We ran r²SCAN on Nb$_{3}$Cr (C2/m) and found that its volume is 16.4 Å^3/atom.
We ran HSE on Pb$_{4}$Zn$_{2}$N$_{2}$AsP (Pm) and found that its volume is 23.3 Å^3/atom.
We ran SG4 on Hf$_{3}$VC$_{3}$N (R3m) and found that its volume is 11.1 Å^3/atom.
We ran GFN1-xTB (tight binding) on AlB$_{3}$P$_{3}$As (Cm) and found that its volume is 14.5 Å^3/atom.
When NbNiSi (P4/nmm) is calculated with r²SCAN, the volume is 13.5 Å^3/atom.
When Mo$_{10}$Si$_{6}$C (P-31m) is calculated with PET-MAD-S 1.6 (machine-learned potential), the volume is 13.7 Å^3/atom.
When In3AlGa2P3Sb3 (P31c) is calculated with PET-MAD-S 1.6 (machine-learned potential), the volume is 27.3 Å^3/atom.
We ran PBE0 on NaSbTe2 (R3m) and found that its volume is 31.9 Å^3/atom.